PBE run on Fe₃Ni₂ (space group #166) finished: average volume per atom = 11.6 Å³/atom
PBE run on rutile RhO₂ finished: average volume per atom = 10.6 Å³/atom